When the reaction HfCl4 → HfCl3* + Cl* at a full inhibitor layer of hexafluoroacetylacetone (enol) (bound by Hhfac + OH* → C5HO2F6* + H2O; 2.5 per nm²), less one molecule per cell, on amorphous HfO2 with 6.7 OH per nm² (1.19 nm² cell, gas at 10 Pa) is calculated with transition-state theory on ωB97M-V//r2SCAN+rVV10 (remark: not checked against measurements; one patch of a glass that a learned potential made; the product can fall back, so it assumes a further step that takes 1 s; the reference layer relaxed to a lower form; with estimated vibrations), the log10 of the net rate per site in s⁻¹, ignoring competing reactions (150 °C) is 3.3, the log10 of the net rate per site in s⁻¹, ignoring competing reactions (250 °C) is 2.7 and the log10 of the net rate per site in s⁻¹, ignoring competing reactions (350 °C) is 2.2.

We ran transition-state theory on optB88-vdW//r2SCAN+rVV10 on the reaction Ru(cymene)(chd) → C16H21Ru* + H* (by C-H scission, and then H2O leaves to the gas, taking the surface's OH with it; Ru(cymene)(chd) = (1,3-cyclohexadiene)(p-cymene)ruthenium) on Cu2O(100) with 5.6 bridging OH per nm² (a model of copper's native oxide) (1.43 nm² cell, gas at 10 Pa) (remark: r2SCAN+rVV10 missed its lab check on sticking probabilities; a lower path may exist; crowded by its periodic images) and found that its Arrhenius activation energy of the reaction from the adsorbed state (250 °C) is 1.46 eV and its log10 of the rate constant of the reaction from the adsorbed state in s⁻¹ (250 °C) is -1.6.

When the reaction O-H* + Mn(iPr-amd)2 → O-Mn(iPr-amd)* + HiPr-amd (Mn(iPr-amd)2 = bis(N,N'-diisopropylacetamidinato)manganese) on methylated amorphous SiO2 (a model of SiOCH), with 2.8 Si-CH3 and 1.4 OH per nm² (1.45 nm² cell, gas at 10 Pa) is calculated with transition-state theory on ωB97M-V//r2SCAN+rVV10 (remark: r2SCAN+rVV10 missed its lab check on sticking probabilities; an upper limit; no saddle was found; one patch of a glass that a learned potential made; the slab may have a lower form), the log10 of the reaction probability per collision (250 °C) is 0.0.

When Mo(CO)6 adsorbed on a full inhibitor layer of methanethiol (bound by MeSH → CH3S* + ½ H2; 8.1 per nm²), less one molecule per cell, on clean (110) facet of W (slab cell with a surface area of 1.48 nm²) is calculated with r2SCAN+rVV10 (remark: not checked against measurements; the reference layer relaxed to a lower form), the molecular adsorption energy (negative if bound) is -0.46 eV.

When the reaction C2H2N3* + H2 → triazole + H* at a full inhibitor layer of 1,2,4-triazole (bound by triazole → C2H2N3* + ½ H2; 5.4 per nm²) on clean (111) facet of Cu (slab cell with a surface area of 1.48 nm²) is calculated with optB88-vdW//r2SCAN+rVV10 (remark: r2SCAN+rVV10 missed its lab check on layers' densities and losses), the reaction energy (from the separated reactants to the adsorbed products) is -0.01 eV, the reaction energy (from the separated reactants to the separated products) is 0.58 eV and the desorption energy of the gaseous product is 0.59 eV.

We ran transition-state theory on optB88-vdW//r2SCAN+rVV10 on the reaction Si(OH)(OtBu)3 → C12H27O4Si* + H* (by O-H scission; Si(OH)(OtBu)3 = tris(tert-butoxy)(hydroxy)silane) at a full inhibitor layer of aniline (bound by aniline → C6H6N* + ½ H2; 1.9 per nm²), less one molecule per cell, on bare Ru(0001) (1.57 nm² cell, gas at 10 Pa) (remark: not checked against measurements; an unconfirmed saddle; with estimated vibrations) and found that its Arrhenius activation energy of the reaction from the adsorbed state (250 °C) is 0.03 eV, its log10 of the rate constant of the reaction from the adsorbed state in s⁻¹ (250 °C) is 12.8 and its log10 of the reaction probability per collision (250 °C) is 0.0.

We ran transition-state theory on rev-vdW-DF2//r2SCAN+rVV10 on the reaction Ru(EtCp)2 → C14H17Ru* + H* (by C-H scission, on the surface's metal atoms; Ru(EtCp)2 = bis(ethylcyclopentadienyl)ruthenium) at a full inhibitor layer of benzaldehyde (bound by benzaldehyde → benzaldehyde*; 2.2 per nm²) on clean (100) surface of TiN (A = 1.78 nm², P = 10 Pa) (remark: not checked against measurements; assumes that the H is carried off; from a constrained structure, not a true saddle; its electronic state is in doubt; other bonds change too; with estimated vibrations) and found that its log10 of the net rate per site in s⁻¹, ignoring competing reactions (150 °C) is -11.5, its log10 of the net rate per site in s⁻¹, ignoring competing reactions (250 °C) is -9.5 and its log10 of the net rate per site in s⁻¹, ignoring competing reactions (350 °C) is -8.1.